crystal & system & functional & remark & C_Q(¹⁷O) [MHz] \\
\hline
InGaZnO$_4$ (amorphous) & O atom (bonded to 1 In, 1 Ga and 1 Zn; 3.83 Å from the defect) at interstitial H (charge -1; as H on metal; nearest metals In at 1.9 Å, In at 2.0 Å, Ga at 3.2 Å, Ga at 3.3 Å and Ga at 3.4 Å) & HSE06 on r2SCAN geometries & such values missed their lab check; a learned potential made the glass; usually not the lowest form at this charge; includes a lasting rearrangement of the glass; the sign means little, as η is near 1 & -5.10 \\